| Crystal | Case | Theory | Remark | Result |
|---|---|---|---|---|
| S substituting for one Al atom at a depth of 5.7 Å in Al-terminated NiAl(100) | - | rev-vdW-DF2 | - | height of S above the clean surface's top atoms -5.74 Å; displacement of S from the lattice site 0.04 Å; distance from S to the nearest Ni 2.44 Å; distance from S to the nearest Al 2.87 Å; Bader charge of S -0.67 e; largest displacement of a host atom 0.06 Å |
| subsurface interstitial S under the Sc-terminated ScSi(010) surface | axes c < a < b, 1.7 S atoms/nm², most stable site up to 2.15 Å deep | rev-vdW-DF2 | run without spin, though it may be magnetic; metastable, as a structure with a displaced host atom lies over 1 eV lower | height of S above the clean surface's top atoms -2.48 Å; distance from S to the nearest Si 2.13 Å; distance from S to the nearest Sc 2.37 Å; Bader charge of S -1.51 e |